{"formula": "amorphous InGaZnO4", "case": "Ga atom (bonded to 4 O; 3.80 Å from the defect) at interstitial H (charge -1; as H on metal; nearest metals Ga at 1.8 Å, In at 2.0 Å, Zn at 2.3 Å, Ga at 2.9 Å and In at 3.2 Å)", "xc": "r2SCAN", "remark": "not checked against measurements; a learned potential made the glass; usually not the lowest form at this charge; includes a lasting rearrangement of the glass; without the cell's charged background, about 0.2 eV higher per unit of positive charge; with the core hole its sign may differ", "initial-state Ga 1s core-level shift (CLS) from the mean Ga binding energy in the defect-free film [eV]": -0.01, "ΔEB(Ga 1s, initial state) with respect to the same site in the defect-free cell [eV]": 0.10}